Simulation summary

compound & method & unrelaxed work of separation W$_{sep}$ [J/m^2] & interlayer distance [angstrom] & WF of the contact [eV] & shift of the vacuum level caused by the 2D overlayer [eV] \\
\hline
monolayer Bi2Se3 on Au(110) & r²SCAN+rVV10 & 0.803 & 2.35 & 5.02 & -0.338 \\